DFT results

## HfGa7 (Fm-3m)
r2SCAN meta-GGA results
V/N: 17.4 Å³/atom

## C$_{30}$H$_{24}$F$_8$N$_4$O$_8$ (No. 2)
r2SCAN+rVV10 results
V/N: 9.4 Å³/atom

## Au3Bi2Sb2 (C2/m)
r2SCAN+rVV10 results
V/N: 25.8 Å³/atom

## K$_4$Ce$_3$VO$_8$ (No. 166)
r2SCAN+U results
V/N: 16.6 Å³/atom

## Ir3Zn5 (I4/mmm)
r2SCAN meta-GGA results
V/N: 13.6 Å³/atom

## Ca$_4$RhSn$_8$ (No. 25)
r2SCAN meta-GGA results
V/N: 26.7 Å³/atom

## Cu$_2$Au (No. 62)
r2SCAN meta-GGA results
V/N: 13.6 Å³/atom

## LaYBiAs (No. 160)
r2SCAN+rVV10 results
V/N: 30.1 Å³/atom